Task: estimate the PET-OMat-S (machine-learned potential) result for EuCu4Sn2 in I4/mcm.
Answer: K0 79 GPa

Task: estimate the PET-OMat-S (machine-learned potential) result for MnFe6Ga6 in Immm, no. 71.
Answer: K0 119 GPa

Task: estimate the SevenNet-l3i5 (machine-learned potential) result for SrY2Cl8 in P4/mmm, no. 123.
Answer: K0 36 GPa

Task: estimate the PET-OMat-S (machine-learned potential) result for infinite-layer SrNiO2.
Answer: K0 96 GPa

Task: estimate the optB88-vdW result for AuCoS2 in P2/c, no. 13.
Answer: K0 109 GPa

Q: What does PET-OMat-S (machine-learned potential) give for Sc3Te4 in C2/m, no. 12?
A: The K0 is 42 GPa.

Q: What does PET-OMAD-S (machine-learned potential) give for AgZnGaS3 in Cm?
A: The K0 is 70 GPa.

Task: estimate the PET-OMat-S (machine-learned potential) result for Ta4Cr3 in I4/mmm, no. 139.
Answer: K0 210 GPa

Task: estimate the r²SCAN result for Rb2FeSe2 in Ibam, no. 72.
Answer: K0 23 GPa

Task: estimate the PET-OMat-S (machine-learned potential) result for SrPdNiZn5 in Imm2, no. 44.
Answer: K0 52 GPa

Q: What does GGA-PBEsol give for FeAu5Ag2 in I4/mmm?
A: The K0 is 157 GPa.

Q: What does HSE give for magnesium indium selenide (MgIn2Se4) in I-4, no. 82?
A: The K0 is 28 GPa.

Q: What does PET-OMat-S (machine-learned potential) give for Ta8Nb2Ni in C2/m, no. 12?
A: The K0 is 189 GPa.

Task: estimate the DFT-LDA result for strontium boride (SrB6) in Pm-3m, no. 221.
Answer: K0 161 GPa

Q: What does SevenNet-0 (machine-learned potential) give for Rb2AgHoF6 in P4/mmm, no. 123?
A: The K0 is 34 GPa.

Q: What does GGA-PBEsol give for FeNi5 in P4/mmm, no. 123?
A: The K0 is 223 GPa.

Task: estimate the PET-OMAD-S (machine-learned potential) result for Al2GaN2As in I4mm.
Answer: K0 124 GPa

Task: estimate the PET-OMat-S (machine-learned potential) result for Mn5PtPdNi3 in Amm2, no. 38.
Answer: K0 139 GPa

Q: What does PET-OMat-S (machine-learned potential) give for Cr3Rh13 in Amm2, no. 38?
A: The K0 is 206 GPa.

Q: What does r²SCAN give for Sr2Au3ZnGa4 in P-4m2, no. 115?
A: The K0 is 74 GPa.

Task: estimate the PBEsol+D3 result for O2ClF in Cc, no. 9.
Answer: K0 16 GPa

Q: What does GFN1-xTB (tight binding) give for NbWMoS6 in P3m1 (remark: doubtful: it relaxed to a cell whose proportions differ from the given one's by over 8%)?
A: The K0 is 57 GPa.

Q: What does PET-OMAD-S+D3(BJ) (machine-learned potential) give for Mg2Al2Se3Te2 in P-3m1?
A: The K0 is 41 GPa.

Task: estimate the PET-OMat-S (machine-learned potential) result for Co3Rh5 in P4/mmm, no. 123.
Answer: K0 121 GPa